DFT results

## trigonal SnCd2Se2Te (space group P3m1, #156), S-for-Se substitution (S(Se)) (next to 3 Cd and 3 Sn), 1 in 8
PBE results
density of states within about 0.4 eV of the Fermi energy: 0.128 states/eV per atom

## CoNi3O4 (space group Cmmm)
r²SCAN results
density of states within about 0.4 eV of the Fermi energy: 0.310 states/eV per atom
spin polarization near EF: -94.01 %
maximum local spin moment: 2.587 Bohr magnetons

## cubic TaV4Cr (space group F-43m, #216), Zr-for-Ta substitution (Zr(Ta)), 1 in 4
PBE results
density of states within about 0.4 eV of the Fermi energy: 0.843 states/eV per atom

## orthorhombic Hf2ZrNbO8 (space group Amm2, #38), neutral O vacancy (V(O)) (site 4 of 6), 24-atom cell
PW91 results
remark: doubtful
density of states within about 0.4 eV of the Fermi energy: 0.230 states/eV per atom

## MgCd2Ag3 (space group P-3m1)
PBEsol results
density of states within about 0.4 eV of the Fermi energy: 0.267 states/eV per atom

## HfZrTi2N2 (space group Cmmm)
PBEsol results
density of states within about 0.4 eV of the Fermi energy: 0.509 states/eV per atom

## trigonal AlB2As2P (space group P3m1, #156), neutral B-on-P antisite (B(P)) (site 1 of 2), 48-atom cell
PBEsol results
density of states within about 0.4 eV of the Fermi energy: 0.090 states/eV per atom

## rhombohedral Hf2Zr2C3N (space group R-3m, #166), Pb-for-Hf substitution (Pb(Hf)), 1 in 8
r²SCAN results
density of states within about 0.4 eV of the Fermi energy: 0.186 states/eV per atom

## Hf4CN3 (space group Pm-3m), Ge substituting for C, 1 in 4
MS2 results
density of states within about 0.4 eV of the Fermi energy: 0.291 states/eV per atom

## tetragonal Si3C (space group P-4m2, #115), Sb-for-Si substitution (Sb(Si)) (next to 4 Si), 8.33% Sb
revTPSS results
density of states within about 0.4 eV of the Fermi energy: 0.157 states/eV per atom

## orthorhombic Mo3VS8 (space group Imm2, #44)
GFN1-xTB (tight binding) results
density of states within about 0.4 eV of the Fermi energy: 0.412 states/eV per atom

## hexagonal ZrMoS4 (space group P-6m2, #187), neutral S-on-Mo antisite (S(Mo)), 24-atom cell
GFN1-xTB (tight binding) results
remark: doubtful: it relaxed to a cell whose proportions differ from the given one's by over 8%
density of states within about 0.4 eV of the Fermi energy: 0.312 states/eV per atom